DFT results

| crystal | space group | functional | states at the Fermi level [per eV per atom] |
|---|---|---|---|
| GdUIr2 | P2_1/m, monoclinic | r²SCAN | 0.67 |
| LaRh2Sn | R-3m, rhombohedral | r²SCAN | 0.48 |